compound  case  theory  lowest optical-branch frequency at the BZ center (negative for an imaginary mode) [cm-1]
HP-clinoenstatite magnesium metasilicate  (001) plane strained biaxially by -1.5%  HSE06 hybrid DFT  168.8